Calculated properties

Within DFT-r2SCAN, Ti at the Σ5 (001) twist grain boundary in bcc Mo (substituting for Mo, 1.01 solute atoms per nm²) (remark: the solute's site lies off the boundary plane) is found to have a minimum Ti-Mo distance of 2.70 angstrom, a net atomic charge of the Ti solute from Bader analysis of 1.23 e and a segregation-induced normal expansion of the grain boundary, relative to the undecorated boundary of 0.01 angstrom.

Within HISS, interstitial H in amorphous In-Ga oxide (In:Ga = 2:1) (remark: a learned potential made the glass; not checked against measurements; only 12 of 32 sites gave a value; in r2SCAN it would probably ionise first at some sites; a larger cell would probably lower r2SCAN's barrier at most sites) is found to have a σ of the lowest single-hop energy barrier over sites, metal-bound H → hydroxyl, charge -1 of 0.57 eV.